Calculations on ordered InBr0.75Cl0.25 in Cm, No. 8 with HSE06 yield a volume of 33 Å³ per atom. Calculations on V6IrAu in Pm-3, No. 200 with r2SCAN+rVV10 yield a formation energy of -0.3 eV per atom. With r2SCAN+D3(BJ), we obtain for Hf3Zr5Al4 in Cm a volume of 20 Å³ per atom. Calculations on SrMg5Sb4 in P-3m1, No. 164 with PET-OMAD-S (machine-learned potential) yield a volume of 28 Å³ per atom.